First-principles data

Compound & Symmetry & System & Functional & Remark & Result \\
\hline
GaCsH4 & No. 62 & (100)-oriented surface, 4.9 Å slab & vdW-DF-cx & - & valence band maximum below the vacuum level 6.2 eV \\
CuAu & No. 141 & - & vdW-DF3-opt2 & - & electronic DOS in a window of about ±0.2 eV centered on the Fermi energy 0.286 states/eV per atom; average Fermi velocity 11.33 10⁵ m/s \\
ZnSrOTe & No. 36 & (100)-oriented surface, 10.6 Å slab & HISS & - & valence band maximum below the vacuum level 5.5 eV \\
Sr4BiTe2Br & I4/mmm & (100) surface, 16.4 Å film & r2SCAN & - & valence band maximum below the vacuum level 3.7 eV \\
ordered ZnS0.25Se0.75 & No. 8 & - & HSE06 & - & calculated direct band gap 2.458 eV \\
Ti2Pd2Sn & R-3m & - & PBEsol & - & calculated band gap 0.0 eV \\
Nb2O2F3 & C2/c & - & SevenNet-0 (machine-learned potential) & - & formation energy -2.7 eV/atom \\
NiPtCo2 & No. 139 & (100)-oriented surface, 3.6 Å slab & HSE06 & doubtful: it includes the strain energy of another functional's geometry & γ_surf 1.7 J/m² \\
AgLaSeTe & No. 166 & - & r²SCAN+rVV10 & - & atomic volume 29 Å^3/atom \\
RuTaSi & No. 11 & neutral Va_Ta defect (next to 7 Ru and 5 Si), 36-atom simulation cell & r2SCAN & - & average outward relaxation of the first-neighbor shell around the defect -0.035 Å; maximum displacement of a host atom from its unrelaxed position 0.368 Å \\
AlZn2Pt5 & No. 55 & (100)-oriented surface, 8.1 Å slab & r2SCAN & - & electronic DOS in a window of about ±0.2 eV centered on the Fermi energy 0.467 states/eV per atom \\
AgZnPO4 & I-4 & - & WC & - & second-order elastic constant C44 22.00 GPa; Voigt-Reuss-Hill Poisson ratio ν_VRH 0.397; speed of sound (longitudinal, polycrystalline) 4.923 km/s; vt (polycrystal) 2.037 km/s; Debye temperature ΘD from the average sound velocity 284.6 K \\
Tb2O3 (diterbium trioxide) & No. 164 & (0001)-oriented surface, 11.5 Å slab & PBEsol & - & magnetic moment 2.4 μB per atom \\
Ir7NiGe4 & C2/m & - & N12 & - & electronic DOS in a window of about ±0.4 eV centered on the Fermi energy 0.618 states/eV per atom \\
V4AgTe8 & F-43m & - & MACE-MPA-0 (machine-learned potential) & - & formation energy -0.3 eV/atom \\
V4MgCaO10 & No. 38 & - & r2SCAN & - & atomic volume 13 Å^3/atom \\